## wurtzite AlN (space group P63mc), Hf on Al's site next to Zn on Al's site, charge +1, spin 1/2, about Cs symmetry, nucleus: Hf with 5 N at 2.02 to 2.94 Å, part of the defect, 4.98 Å from the atom with the most spin
DD-PBE0 on HSE06 geometries results
N↑ − N↓ in the atom's Voronoi cell: 0.003 electrons

## HfSiO4 (space group I41/amd), La on Hf's site next to N on O's site, charge 0, Cs symmetry, local vibrational mode: the only one, mainly a stretch of Si-N, in a phonon gap
RPBE at r²SCAN's lattice results
remark: its lab check passed, but had no case like this
wave number within the harmonic approximation: 860 cm⁻¹

## SiH3N(CH3)2 adsorbed on the PF3-precovered Si-terminated CoSi2(111) surface (1.8 PF3/nm²), surface cell area 1.12 nm²
rev-vdW-DF2 results
remark: this method missed its lab check on clean surfaces
E_ads (negative if bound): -0.87 eV
adsorption energy relative to that on the clean surface (positive = destabilized): 0.13 eV

## Si-I, defect pair of Li at an interstitial site and Pt at a substitutional site, charge 0, spin 1/2, about C1 symmetry, nucleus: Si with 4 Si at 2.35 to 2.36 Å, 3.86 Å from the atom with the most spin, mean of 2 alike
HSE06 results
remark: the ground state is unsure; the isotropic part lacks core polarization
isotropic ²⁹Si hyperfine parameter A_iso: -24.1 MHz
axial component b of the ²⁹Si hyperfine tensor (A∥ = a + 2b): -3.64 MHz

## bare β-Si3N4 (10-10) surface, C atom (in a molecule with no bond to the surface; bonded to 3 H and Ga; C-Ga 1.88 Å) of intact adsorbed GaMe3, 0.76 nm⁻² coverage
r²SCAN+rVV10 results
remark: partly dissociated, with a bond stretched by over 18%; at best metastable, as a reacted form is lower
shortest C-H bond distance: 1.09 Å
max. C-H bond distance: 1.11 Å
height z (z = 0 at the top heavy atom of the adsorbate-free surface): 2.7 Å

## wurtzite AlN co-doped with Ca (8.33% of cation sites) and Ti (8.33% of cation sites), -2% biaxially strained (0001) film, disorder represented by a single Al40Ca4Ti4N48 SQS, concerted polarization flip through the flat-layered hexagonal structure
r²SCAN+rVV10 results
remark: this method missed its lab check; real films switch at far lower fields
intrinsic coercive field for forward switching, from the steepest slope of the energy path: 41.3 MV/cm
backward-switching intrinsic E_c, from the steepest gradient of the energy–polarization path: 40.0 MV/cm

## Ga at the Si site near the Si3N4-on-GaN polar-face interfaces, 2.8 Å into the amorphous Si3N4 from interface 2, the N face, (000-1), of GaN against Si3N4, at a site bonded to 4 N
TASK results
remark: one site in one model; shallow levels aren't counted
most stable defect charge state with the Fermi energy at the valence-band maximum of GaN: 0.00 e
stable charge state for the Fermi level at the GaN conduction band minimum: -1 e

## lone scandium adatom on suspended monolayer 1H-MoTe2 with one oxygen dopant replacing an Te atom of the upper face, binding site reached from above, in-plane periodic sheet, 63 atoms per cell excluding the adatom
HSE06+rVV10 on r²SCAN+rVV10 geometries results
absolute HOMO level on the vacuum scale, atom side: -4.45 eV
E_LUMO − E_vac (atom side): -3.49 eV